Calculated properties

Fm-3m Au(110) deposited on Cc BiScO3(010) by r²SCAN+rVV10 → shortest distance across 2.12 Å